gaseous Si(O)HMe⁺ (doublet, cation of: hydrido(methyl)oxosilicon) was studied in ωB97X-D3(BJ) (remark: the ion is at best metastable), where its Hirshfeld spin population on the lone H on the central Si equals 0.03 and its Hirshfeld spin population on the methyl ligand equals 0.04.